First-principles data

| formula | system | theory | remark | result |
|---|---|---|---|---|
| Al$_2$O$_3$(0001) (α phase, clean surface) | surface Al atom (bonded to 3 O, and to N of the adsorbate; 0.4 Å above the adsorbate-free surface's top heavy atom; one of 3 alike) beside intact adsorbed Al(NMe2)3, surface coverage 0.73 nm⁻² | HSE06 ΔSCF on r2SCAN+rVV10 geometries | its lab check passed, but had no case like this; partly dissociated, with a bond stretched by over 18% | Al 2p3/2 relative binding energy (substrate line set to zero) -0.28 eV |
| bare (010) surface of NiSi (space group Pnma, b < a and b < c) | Al atom (bonded to O and 2 C, and to 2 Ni of the surface) of intact adsorbed AlMe2(OiPr), surface coverage 0.44 nm⁻² | PBEsol ΔSCF on r2SCAN+rVV10 geometries | not checked against measurements; the thin slab distorts; the surface is metastable, as it has a lower form; at best metastable, as a reacted form is lower | core-level Al 2p3/2 binding-energy shift (relative to Al bonded to O and 2 C in gaseous AlMe2(OiPr), after adding the adsorbate-free surface's work function) -1.56 eV |
| α-quartz SiO$_2$(10-10) surface with vicinal silanols at 7.6 per square nanometre | Al atom (bonded to 2 C and Cl, and to O of the surface) of intact adsorbed AlMe2Cl, surface coverage 0.76 nm⁻² | PBEsol ΔSCF on r2SCAN+rVV10 geometries | not checked against measurements | ΔE$_B$(Al 2p3/2) relative to gaseous Me2AlCl (reference Al bound to 2 C and Cl) -1.45 eV |
| hydroxylated ZnO(10-10) surface of wurtzite with 3.0 terminal OH, 3.0 bridging OH and 3.0 H$_2$O molecules per nm² | Al atom (in C4H10AlO; bonded to O and C, and to 2 O of the surface) of the adsorbed product of the step O-H* + AlMe2(OiPr) → O-AlMe(OiPr)* + CH4, surface coverage 0.75 nm⁻² | r2SCAN ΔSCF on r2SCAN+rVV10 geometries | not checked against measurements; the product may have lower forms | Al 2p3/2 BE shift from Al coordinated to O and 2 C in dimethylaluminum isopropoxide (DMAI) vapor -1.22 eV; initial-state part of the Al 2p3/2 shift (relative to Al bonded to O and 2 C in gaseous AlMe2(OiPr)) -0.24 eV; core-hole screening contribution to the Al 2p3/2 shift relative to Al bonded to O and 2 C in gaseous dimethylaluminium isopropoxide -0.98 eV |
| OH/H$_2$O-terminated GaN(0001) (3:1, one adsorbate on each top Ga atom) | Al atom (in C2H6Al; bonded to 2 C, and to 2 O of the surface) of the adsorbed product of the step O-H* + AlMe3 → O-AlMe2* + CH4, surface coverage 0.95 nm⁻² | PBEsol ΔSCF on r2SCAN+rVV10 geometries | not checked against measurements; the slab has an unscreened polarization field; the surface is metastable, as it has a lower form; the product may have lower forms | binding-energy shift ΔE$_B$ of the Al 2p3/2 level relative to Al with 3 C neighbors in gaseous Me3Al -1.19 eV |
| AlN (0001) face with adsorbed fluorine (F/top-layer Al atomic ratio = 0.75) | Al atom (bonded to 2 C and Cl, and to F of the surface) of intact adsorbed AlMe2Cl, surface coverage 1.00 nm⁻² | PBEsol ΔSCF on r2SCAN+rVV10 geometries | its lab check passed, but had no case like this; the slab has an unscreened polarization field; the slab's own field lowers the top's lines by roughly 0.55 eV against the substrate's; at best metastable, as a reacted form is lower; a bond of the surface opens | Al 2p3/2 relative binding energy (substrate line set to zero) 1.09 eV |
| (2×1)-reconstructed Si(100) surface with each dimer atom capped by one F | Al atom (bonded to 3 C, and to F of the surface) of intact adsorbed AlMe3, surface coverage 0.85 nm⁻² | HSE06 ΔSCF on r2SCAN+rVV10 geometries | not checked against measurements; at best metastable, as a reacted form is lower | binding-energy shift ΔE$_B$ of the Al 2p3/2 level relative to Al with 3 C neighbors in gaseous Me3Al -1.26 eV |
| bare NiAl(110) | surface Al atom (bonded to 6 Ni and 3 Al, and to Cl of the adsorbate; 0.1 Å above the adsorbate-free surface's top heavy atom) beside intact adsorbed WOCl4, coverage 1.08 per nm² | RPBE ΔSCF on r2SCAN+rVV10 geometries | its lab check passed, but had no case like this; partly dissociated, with a bond stretched by over 18% | Al 2p3/2 relative binding energy (substrate line set to zero) 0.42 eV |
| Ru(0001), with a full layer of H in fcc hollows | Al atom (bonded to H and 2 C, and to 2 Ru of the surface) of intact adsorbed AlHMe2, coverage 0.99 per nm² | RPBE ΔSCF on r2SCAN+rVV10 geometries | not checked against measurements; a bond of the surface opens | core-level Al 2p3/2 binding-energy shift (relative to Al bonded to H and 2 C in gaseous AlHMe2, after adding the adsorbate-free surface's work function) -2.40 eV |
| fluorinated (-111) facet of m-HfO$_2$ (θ_F = 18.3 nm⁻²) | Al atom (bonded to O and 2 C, and to F of the surface) of intact adsorbed AlMe2(OiPr), surface coverage 0.76 nm⁻² | PBEsol ΔSCF on r2SCAN+rVV10 geometries | not checked against measurements; the surface is metastable, as it has a lower form; a bond of the surface opens | Al 2p3/2 BE shift from Al coordinated to O and 2 C in dimethylaluminum isopropoxide (DMAI) vapor 0.73 eV |
| clean Cu$_2$O(111) slab | Al atom (in C4H10AlO; bonded to O and C, and to 2 O of the surface) of reacted AlMe2(OiPr) (split into C4H10AlO (on Cu and O) and CH3 (on O)), surface coverage 0.81 nm⁻² | r2SCAN ΔSCF on r2SCAN+rVV10 geometries | not checked against measurements; another termination may be more stable; the surface is metastable, as it has a lower form; includes a rearrangement of the slab; other products may be lower | Al 2p3/2 BE shift from Al coordinated to O and 2 C in dimethylaluminum isopropoxide (DMAI) vapor -0.97 eV; initial-state part of the Al 2p3/2 shift (relative to Al bonded to O and 2 C in gaseous AlMe2(OiPr)) 0.57 eV; core-hole screening contribution to the Al 2p3/2 shift relative to Al bonded to O and 2 C in gaseous dimethylaluminium isopropoxide -1.54 eV |
| pristine (0001) facet of β-phase Si$_3$N$_4$ | Al atom (in C4H10AlO; bonded to O and C, and to 3 N of the surface) of the adsorbed product of the step AlMe2(OiPr) → AlMe(OiPr)* + Me*, surface coverage 0.67 nm⁻² | HSE06 ΔSCF on r2SCAN+rVV10 geometries | not checked against measurements; the surface is metastable, as it has a lower form; the product may have lower forms | Al 2p3/2 BE shift from Al coordinated to O and 2 C in dimethylaluminum isopropoxide (DMAI) vapor 0.42 eV |